Computed values

Y3Sc2InN6 (yttrium scandium indium nitride) [P3m1, #156] (-1% (0001) biaxial strain) was studied in PBE, where its lattice parameter a equals 3.336 angstrom, its unit cell dimension c equals 16.40 angstrom, its D_calc equals 5.836 g/cm3, its average nearest-neighbor distance ⟨dNN⟩ equals 2.345 angstrom, its shortest Y–X distance (X in the first shell) equals 2.376 angstrom and its longest Y–X distance (X = first-shell neighbor) equals 2.416 angstrom.
Within PBE+D3(BJ), MoReTe4 [Cm] is found to have a lattice parameter a of 14.16 angstrom, a length of lattice vector b of 3.391 angstrom, a unit cell dimension c of 6.148 angstrom, a D_calc of 9.045 g/cm3, an average nearest-neighbor distance ⟨dNN⟩ of 2.685 angstrom and a ∠(a, c) of the conventional cell of 99.79 °.
Within PBE, ordered PbS0.75Se0.25 [R-3m, #166] (6 GPa) is found to have a lattice parameter a of 4.151 angstrom, a unit cell dimension c of 40.65 angstrom, a D_calc of 8.244 g/cm3, an average nearest-neighbor distance ⟨dNN⟩ of 2.925 angstrom, a shortest S–X distance (X in the first shell) of 2.914 angstrom and a longest S–X distance (X = first-shell neighbor) of 2.916 angstrom.
Within r2SCAN, In6N5P [P3m1, #156] (+0.8% (0001) biaxial strain) is found to have a lattice parameter a of 3.662 angstrom, a unit cell dimension c of 17.80 angstrom, a D_calc of 6.345 g/cm3, an average nearest-neighbor distance ⟨dNN⟩ of 2.200 angstrom, a shortest P–X distance (X in the first shell) of 2.442 angstrom and a longest P–X distance (X = first-shell neighbor) of 2.576 angstrom.